Simulation summary

compound  space group  system  method  remark  result  observed
TlHBr2  I4/mcm  -  r²SCAN+rVV10  -  change of the mean refractive index with pressure 58.38 10⁻³ per GPa; largest stress-optic coefficient 17.2 per TPa; largest acousto-optic figure of merit for longitudinal sound 151.67 10⁻¹⁵ s³/kg; largest Brillouin figure n⁷p²/ρv 1103.5 10⁻⁹ m² s/kg  -
β-GeS2  P21/c  -  r²SCAN+rVV10  -  density 2.93 g/cm³; energy above competing phases 8 meV/atom; cohesive energy 3.80 eV/atom  density = 2.935 g/cm³ (α (high-temperature form)); GeS2 (phase not stated): cohesive energy = 3.63 eV per atom (heats of formation)
Sc3Sb2S  P-3m1  -  phonons alone in r²SCAN, at 300 K  -  mean free path of electrons at 300 K in r2SCAN 6.7 nm  -
NaBiTi2O6  R3  -  r²SCAN, at 0 K, by one route  -  spontaneous polarisation 83.4 μC/cm²  Bi0.5Na0.5TiO3 (alloy, rhombohedral perovskite, R3c): spontaneous polarisation = 40 μC/cm² (298 K, approximate)
Li5Si  P6/mmm  -  DFT (PBEsol)  -  phonon-limited resistivity at 300 K along the best direction 28.34 μΩ cm; ratio of the highest to the lowest resistivity by direction 1.36; phonon-limited resistivity at 77 K by Ziman's formula 3.46 μΩ cm; rise of the phonon-limited resistivity with temperature at 300 K 0.39 % per K; Drude lifetime of the electrons at 300 K 7.8 fs; plasma energy in PBEsol 4.49 eV  -
BaZn2PF3  P4mm  -  a learned potential  -  height above the crystal of the lowest other structure that a search finds, as a learned potential alone relaxes both -66 meV per atom  -
CuTlSi2P4  I-4  -  r2SCAN meta-GGA  -  mean electron effective mass 0.38 electron masses  -
NaNbSe2  P63/mmc  -  optB86b-vdW  -  density 5.60 g/cm³  -
Zr3NbFe8  R3m  -  r2SCAN meta-GGA  -  formation energy -0.14 eV per atom  -
cubic perovskite SrIrO3  -  -  r2SCAN meta-GGA  -  largest atomic moment 0.39 μB; magnetisation 0.00 T; size of the spin polarisation at Fermi level 0.0 %; lead of parallel spins over the best other order -8 meV per magnetic atom  -
B82 Ni2In  -  -  r2SCAN meta-GGA  -  formation energy -0.01 eV per atom  -
YRhP  P63/mmc  -  DFT (PBEsol)  -  mean linear thermal expansion at 300 K in the full quasi-harmonic approximation by PBEsol 8.3 10⁻⁶/K; share of the positive part of the expansion at 300 K that modes with a negative Grüneisen parameter cancel, by PBEsol 5 %  -
antiperovskite Sc3InB  Pm-3m  -  r2SCAN meta-GGA  -  density 4.21 g/cm³; energy above competing phases 82 meV/atom; states at Fermi level 0.83 per eV per atom  -
La2H2Se  P-3m1  -  r2SCAN meta-GGA  -  formation energy -1.37 eV per atom  -
CsF3  I4/mcm  -  r²SCAN with independent particles and HSE06's gap, where absorption reaches 1 per μm  by direct transitions alone, 0.05 eV above the indirect gap  photon energy at which absorption reaches 1 per μm 4.50 eV  -
ordered CuGa0.5Al0.5Te2  I-42m  -  r2SCAN meta-GGA  -  volume 27.4 Å³ per atom  -
Li4ZnO3  I-4m2  -  r²SCAN+D4  -  density 3.30 g/cm³; energy above competing phases 46 meV/atom  -
AgMgF5  C2/c  -  r²SCAN with independent particles and HSE06's gap, at long wavelengths  -  long-wave birefringence by independent particles 0.272; long-wave refractive index by independent particles 1.84  -
Pt4Hg2Si  P4/mmm  -  linear response in r²SCAN  -  electron-phonon coupling λ in r2SCAN 0.26  -
Li3Pt3H4  P-3m1  -  r2SCAN meta-GGA  -  formation energy -0.43 eV per atom  -
SbPO4  P21/m  -  vdW-DF3-opt2  -  volume 13.5 Å³ per atom  -
BaCu3S3  P63/m  -  a learned potential, on a structure that the potential relaxed and DFT didn't  -  volume by a learned potential, on a structure that it relaxed and DFT didn't 18.47 Å³ per atom; formation energy by a learned potential, on a structure that it relaxed and DFT didn't -0.825 eV per atom; energy above rivals by a learned potential, on a structure that it relaxed and DFT didn't 95 meV per atom  -
CsNi2Se3  R-3m  -  derived from perturbation theory for the dielectric response (r²SCAN)  -  largest principal refractive index 4.04; mean Born charge of Ni 0.34 e  -
MgZnPtO4  Imma  temperature: 300, grain: 20  Boltzmann equation in PET-MAD, on a structure that the potential relaxed and DFT didn't  -  share of the lattice thermal conductivity that is tunnelling between modes at 300 K by the Boltzmann equation in a learned potential 1 %; share of the heat-carrying phonons' scattering that is by four-phonon collisions at 300 K by the Boltzmann equation in a learned potential 8 %; free path beyond which half of the heat is carried at 300 K by the Boltzmann equation in a learned potential 139.2 nm; mean lattice thermal conductivity in grains of 20 nm at 300 K by the Boltzmann equation in a learned potential 5.59 W/(m K)  -
ZrCl3  R-3c  -  r2SCAN meta-GGA  -  width of the clear window above the lowest plasmon 2.57 eV; width of the hyperbolic range of photon energy 2.04 eV; chroma C* 44; lightness L* 60; redness a* 3; yellowness b* 44  -
anti-K2NiF4-type Sr4Sb2O  -  -  r2SCAN meta-GGA  -  mean electron effective mass 0.27 electron masses  -
I2O5  Cmc21  -  r²SCAN+D4  -  net magnetic moment 0.00 μB per atom  -
Hg3Sb2Se6  I-43m  -  G0W0 with spin-orbit coupling  -  calculated band gap 2.59 eV  -
MgB  P63/mmc  -  r²SCAN+rVV10  -  volume 12.6 Å³ per atom  -
beta-HfNCl  -  -  r²SCAN+rVV10  -  lowest optical vibration at Γ 109 cm⁻¹; highest vibration at Γ, with the longitudinal shift 706 cm⁻¹; least principal static permittivity 5.23  -
Ca3Hg2  P4/mbm  -  r2SCAN meta-GGA  -  density 5.74 g/cm³; energy above competing phases -1 meV/atom; cohesive energy 1.95 eV/atom; states at Fermi level 0.72 per eV per atom  -
ZrNiPd2  I4/mmm  -  r2SCAN meta-GGA  -  net magnetic moment 0.00 μB per atom  -